Simulation summary

* WTaTiN3 [P3m1], neutral interstitial O (O(i)), 24-atom host supercell: PBEsol (remark: doubtful: the average over energy may be far from the value at the Fermi level itself, and can even change the other way) DOS within ~0.4 eV of E_F 0.243 states/eV per atom